With PBE, we obtain for YSc₂N₃ in P3̄m1 (+1% uniaxial strain along [0001]) a volume per atom of 12.7 A^3/atom.

With PBE+U, we obtain for Na₆Ti₂MnF₁₈ in P3̄m1 an enthalpy of formation of -3.26 eV per atom.

Calculations on rutile-type IrO₂ with PBEsol yield an electronic DOS in a window of about ±0.2 eV centered on the Fermi energy of 0.468 states/eV per atom, a G_VRH of 104.8 GPa, a VRH-averaged elastic modulus E of 281.5 GPa, a c11 of 334.4 GPa, a c12 of 280.5 GPa and a c13 of 217.2 GPa.

With SCAN, we obtain for PtNi₃SiGe₃ in Pm (remark: doubtful: it includes the strain energy of another functional's geometry) an enthalpy of formation of -0.48 eV per atom.